Computed values

[r2SCAN] a-InGaZnO4, Zn atom (bonded to 6 O; 2.58 Å from the defect) at interstitial H (charge +1; as a hydroxyl; nearest metals Zn at 2.3 Å, Zn at 2.3 Å, Zn at 2.6 Å, Zn at 2.6 Å and In at 2.8 Å) (remark: not checked against measurements; a learned potential made the glass; without the cell's charged background, about 0.2 eV higher per unit of positive charge; with the core hole its sign may differ): Zn 1s BE shift (initial state only) vs. mean Zn BE of the defect-free film = 0.06 eV, defect-induced initial-state shift in the Zn 1s binding energy of the same atom = 0.18 eV